DFT results

- monoclinic gadolinium orthoborate in C2/c, monoclinic: HSE06, on the structure from r²SCAN ε∞ (HSE06) 3.32